Calculated properties

| Formula | Symmetry | Method | Net moment [μB/atom] |
|---|---|---|---|
| barium calcium silicide (BaCaSi) | Pnma | r2SCAN | 0.00 |